- hexagonal GaN: DFT (PBE) lowest zone-center optical phonon frequency (negative if imaginary) 137.4 1/cm, orientationally averaged electronic relative permittivity εr,∞ 5.991; vs experiment: electronic permittivity 5.47
- RbAgCl2 (P-3m1): DFT (PBE) volume per atom 28.5 Å³ per atom